Computed values

[PBEsol] SrTiO3–SrSnO3 perovskite superlattice with (111) orientation, 3 and 1 cation planes in turn, stress-free (remark: not checked against measurements): ΔE_f w.r.t. 0.75 SrTiO3 + 0.25 SrSnO3 (both perovskite) = 38.7 meV per formula unit